DFT results

With DFT (r2SCAN), we obtain for diffusion of the pair of substitutional Cl and a vacancy on Al sites along the coincidence interface of Al3Sc(111) with Si-terminated 3C-SiC(111) (matched at 4:13 surface cells, rotated by 13.9°, SiC strained by 4.1% and 4.1%) (remark: this method missed its lab check; an idealized interface) a segregation energy from the same defect in bulk Al3Sc (negative if bound) of -2.28 eV. Calculations on diffusion of the pair of substitutional Pd and a vacancy on Al sites along the Σ5 (210)[001] symmetric tilt grain boundary in L12 Al3Sc with DFT (PBEsol) (remark: not checked against measurements) yield a segregation energy from the same defect in bulk Al3Sc (negative if bound) of -1.70 eV. With RPBE, we obtain for diffusion of the pair of substitutional Cu and a vacancy on Al sites along the coincidence interface of Al3Sc(111) with O-terminated α-quartz SiO2(0001) (matched at 3:4 surface cells, rotated by 30°, SiO2 strained by 1.7% and 1.7%) (remark: the same calculation in r2SCAN missed its lab check; an idealized interface; a lower structure may exist) a segregation energy from the same defect in bulk Al3Sc (negative if bound) of -2.12 eV.